Simulation summary

Task: estimate the Boltzmann equation in r2SCAN result for LaPa7O19 [R3m] (temperature: 300).
Answer: BTE-calculated mean phonon thermal conductivity κ_ph at 300 K using the r²SCAN functional 4.77 W m-1 K-1, r2SCAN phonon thermal conductivity κ_ph in the direction of poorest heat conduction at 300 K 3.24 W m-1 K-1, maximum-to-minimum directional phonon thermal conductivity ratio at 300 K from the r²SCAN functional 1.7, average frequency-normalised phonon broadening at 300 K at the r2SCAN level 2.8 % and off-diagonal fraction κ_OD/κ_L at 300 K (BTE, r2SCAN) 18.27 %

Q: What does Boltzmann equation in r2SCAN give for Tl₂CuCdScTe₄ [P3m1] (temperature: 300)?
A: The BTE-calculated mean phonon thermal conductivity κ_ph at 300 K using the r²SCAN functional is 0.67 W m-1 K-1, the lattice contribution to the thermal conductivity along the least conducting axis at 300 K, calculated by solving the BTE with the r²SCAN functional is 0.25 W m-1 K-1, the κ_L anisotropy (max/min) at 300 K from the r²SCAN phonon BTE is 3.53, the ⟨Γ/ω⟩ (phonon BTE, r2SCAN, 300 K) is 4.93 % and the off-diagonal fraction κ_OD/κ_L at 300 K (BTE, r2SCAN) is 15.21 %.

Q: What does Boltzmann equation in r2SCAN give for ordered Ge₀.₂₅Si₀.₇₅C [I-42m] (temperature: 300)?
A: The BTE-calculated mean phonon thermal conductivity κ_ph at 300 K using the r²SCAN functional is 181.95 W m-1 K-1, the r2SCAN phonon thermal conductivity κ_ph in the direction of poorest heat conduction at 300 K is 179 W m-1 K-1, the κ_L anisotropy (max/min) at 300 K from the r²SCAN phonon BTE is 1.03, the ⟨Γ/ω⟩ (phonon BTE, r2SCAN, 300 K) is 0.17 % and the off-diagonal fraction κ_OD/κ_L at 300 K (BTE, r2SCAN) is 0.06 %.